DFT results

Formula, System, Functional, Result
second intermediate in the aqueous cleavage of the Si-O bond of SiF3-OZr(OH)3 (a cluster model of a silicate of Zr) by OH⁻, "3 further explicit waters, etchant at 1 mol/L, associative path; at this point: adduct", B3LYP-D4/C-PCM, distance between the central Si and the leaving O 1.680 angstrom
first intermediate in the aqueous cleavage of the Si-O bond of Si(OSi(OH)3)F2-OSi(OH)3 (a cluster model of SiO2) by acid hydrolysis with H3O⁺, "3 further explicit waters, etchant at 1 mol/L, associative path; at this point: adduct", B3LYP-D4/C-PCM, distance between the central Si and the leaving O 1.635 angstrom
first intermediate in the aqueous cleavage of the Si-O bond of Si(OSiH3)3-OH (a cluster model of SiO2) by water (helped by H2PO4⁻), "3 further explicit waters, etchant at 1 mol/L, associative path; at this point: adduct", B3LYP-D4/C-PCM, distance between the central Si and the leaving O 1.690 angstrom
third transition state in the aqueous cleavage of the Si-O bond of SiH(SiH3)2-OH (a cluster model of silicon) by water, "3 further explicit waters, in pure water, associative path; at this point: Si-O breaks", B3LYP-D4/C-PCM, distance between the central Si and the leaving O 1.904 angstrom; magnitude of the imaginary wavenumber 72 cm-1